DFT results

[rev-vdW-DF2] dissociation step c-CH(O)CHCHCHCH(ad) → c-C5H5(ad) + O(ad) on iridium (211): O-C distance in the transition state (breaking bond) = 1.89 Å, magnitude of the transition state's imaginary frequency (rigid slab) = 315 cm-1, net Bader charge on the adsorbate in the transition state = -0.68 e, zero-point correction to the forward barrier = -0.05 eV
[rev-vdW-DF2] O abstraction from HCOOH* to give CHOH* and O* on Ru(0001) bearing 1.3 PhEt per nm², 1.59 nm² cell, PhEt: ethylbenzene: O-C distance in the transition state (breaking bond) = 1.80 Å, magnitude of the transition state's imaginary frequency (rigid slab) = 286 cm-1, net Bader charge on the adsorbate in the transition state = -0.72 e, zero-point correction to the forward barrier = -0.02 eV
[rev-vdW-DF2] the reaction cyclo[CH(O)CH2CH2CHCHCH]* → chd* + O* on Rh(111), chd: 1,3-cyclohexadiene: O-C distance in the transition state (breaking bond) = 2.02 Å, magnitude of the transition state's imaginary frequency (rigid slab) = 394 cm-1, net Bader charge on the adsorbate in the transition state = -0.60 e, zero-point correction to the forward barrier = -0.08 eV
[rev-vdW-DF2] CFO(ads) → CF(ads) + O(ads) on the Mo(110) surface: O-C distance in the transition state (breaking bond) = 1.75 Å, magnitude of the transition state's imaginary frequency (rigid slab) = 464 cm-1, net Bader charge on the adsorbate in the transition state = -1.39 e, zero-point correction to the forward barrier = -0.05 eV